## β-Si3N4(10-10) with a mixed termination of 4.5 NH2 nm⁻² and 4.5 NH nm⁻², etch step (*N)SiF3 + HF(g) + NH3(g) → *NH + NH3(g) + SiF4(g) (HF breaking the last Si-N back bond, with NH3 as the proton's relay; once the site has reacted with 2 HF; the site also has a dative bond to *NH2), cell area 1.32 nm²
HSE06-D3(BJ)//r2SCAN+rVV10 results
remark: not checked against measurements
coadsorption energy E_coads of both reactant molecules (negative = bound): -1.49 eV
reaction energy from separated reactants to separated products: -0.24 eV
adsorbed product complex energy with respect to the isolated reactants: -1.88 eV
combined desorption energy of the two volatile products: 1.64 eV

## (100)-oriented Si0.5Ge0.5 with a 2×1 surface whose dimer atoms each carry one H, etch step (*GeH)(*Si)2Si(OH) + H2O(g) + H2O(g) → (*GeH)(*Si)Si(OH)2 + *SiH + H2O(g) (H2O breaking the Si-Si back bond, with a second H2O as the proton's relay), 1.22 nm² surface cell, reaction at Si breaking its 2.36 Å bond, initial-state bond distances 1.66 Å (O), 2.35 Å (Si), 2.36 Å (Si) and 2.47 Å (Ge)
rev-vdW-DF2//r2SCAN+rVV10 results
remark: not checked against measurements; one random arrangement of the alloy
coadsorption energy E_coads of both reactant molecules (negative = bound): -0.90 eV
reaction energy from separated reactants to separated products: -0.39 eV
adsorbed product complex energy with respect to the isolated reactants: -0.76 eV
E_des of the gaseous product: 0.37 eV

## silanol-terminated alpha-cristobalite SiO2 (101) surface, 4.9 OH nm⁻², all single silanols, etch step (*O)3SiF + HF(g) + NH3(g) → (*O)2SiF2 + *OH + NH3(g) (HF breaking the Si-O back bond, with NH3 as the proton's relay), 1.63 nm² supercell
ωB97M-V//r2SCAN+rVV10 with a CCSD(T) cluster correction results
remark: not checked against measurements; a proton is already shared or passed in the adsorbed state
coadsorption energy of the two molecules before reaction (negative = bound): -1.36 eV